- Ru6Zn2Si3Ge in I4mm: MACE-MPA-0 (machine-learned potential) (remark: doubtful: the cell and its end members may not have kept one structure) energy of mixing ΔE_mix (reference states: Ru3ZnSi2 and Ru3ZnGe2, both in space group P4/mmm) 6.820 meV per atom